Calculated properties

Calculations on the metal atom (of those within 4 Å) whose 1s level changes most at interstitial H (charge +1) in non-crystalline In–Ga–Zn oxide with [In]:[Ga]:[Zn] = 2:3:1 with r2SCAN ΔSCF (remark: not checked against measurements; a learned potential made the glass; without the cell's charged background, about 0.2 eV higher per unit of positive charge; some sites aren't minima in HSE06; some sites include a lasting rearrangement of the glass) yield an avg. ΔBE(In 3d) (12 In sites, vs. mean In BE of the defect-free film) of 0.15 eV, a minimum In 3d core-level shift (CLS) across 12 In sites, referenced to the mean In binding energy in the defect-free film of -0.21 eV, an In 3d core-level shift (CLS) from the mean In 3d BE of the defect-free film, maximum across the 12 sites that are In of 0.65 eV, an In 3d XPS binding-energy shift from the element's average in the defect-free film (mean over the 3 sites 5-fold coordinated by O) of 0.33 eV and an In 3d XPS binding-energy shift from the element's average in the defect-free film (mean over the 8 sites 6-fold coordinated by O) of 0.10 eV.

Calculations on the recoil ejection of MoF from the surface of F-substituted monolayer MoS2 (1.4 F per nm² on S sites) (outward-normal kick to the whole MoF group incl. shared ligands, 5 Mo-S and 2 F-Mo bonds to the surface, Mo 1.58 Å below the highest atom, 1.40 nm² cell, 0 K, one trajectory, 15.72 eV recoil) with r2SCAN molecular dynamics yield a maximum substrate atom displacement at the moment of MoF escape of 2.16 Å.

Calculations on substitutional B on the W site in amorphous WSi2 (mean value over the sites sampled) with RPBE on r2SCAN geometries (remark: not checked against measurements; a learned potential made the glass; some hops differ from the host atom's; only 1 site gave a value; sites were chosen for an easy hop of the host's atom) yield a binding energy to a neighboring W vacancy (positive = attractive) of 0.33 eV and a relative activation energy for vacancy hopping vs W (barrier difference less binding) of -0.81 eV.

With r²SCAN, we obtain for an O atom (bonded to 3 Ga and 1 Zn; 3.48 Å from the defect) at interstitial H (charge -1; as a hydroxyl; nearest metals Ga at 2.5 Å, Ga at 2.6 Å, Zn at 2.6 Å, Zn at 2.9 Å and Zn at 3.4 Å) in a-Ga-Zn-O (cation ratio Ga:Zn = 1:1) (remark: such values missed their lab check; a learned potential made the glass; metals trap two of the electrons; includes a lasting rearrangement of the glass; the sign means little, as η is near 1) a NQCC C_Q for ¹⁷O of -3.46 MHz and a quadrupolar asymmetry of 0.93.

With HSE, we obtain for a defect pair of a F-for-N substitution and a Fe-for-Ga substitution (FN–FeGa) in wurtzite GaN (+2 charge state, S = 5/2, symmetry close to Cs) a net spin magnetization summed over all F sites of 0.06 electrons, a net spin magnetization summed over all Fe sites of 4.14 electrons, a net spin magnetization summed over all Ga sites of 0.10 electrons and a net spin magnetization summed over all N sites of 0.70 electrons.

Calculations on an O atom (bonded to 1 H at 0.98 Å and 3 In at 2.27 to 2.30 Å; bonded to the added H; 2.8 Å into the bixbyite In2O3 from the interface) at Hf on In's site with added H (charge +2; 3.6 Å into the bixbyite In2O3 from the interface) in a stack of amorphous Al2O3 on bixbyite In2O3(001) with HSE (remark: one small model of the interface) yield an O IAO charge (ground state) of -0.74 e.

With RPBE//rev-vdW-DF2, we obtain for the reaction Ru(acac)3* + O* → Ru(CH3C(O)CHC(CH2)O)(acac)2* + OH* on Ru(0001) precovered with 5.0 O per nm² (1.59 nm² cell, acac: acetylacetonate) (remark: the clean surface's cell may differ in width) a transition-state energy relative to that on the clean surface, both referenced to the gas phase of 1.51 eV.

Calculations on manganese at the yttrium position in cubic O3Y2 [Ia-3] (on Y bonded to 6 O at 2.28 Å on average, magnetization 3 μB per cell at charge +1 and 4 μB per cell at charge 0) with HISS (remark: this method missed its lab check) yield a transition level ε(+/0) measured from the VBM of 2.11 eV and a transition level ε(+/0) measured down from the CBM of 4.31 eV.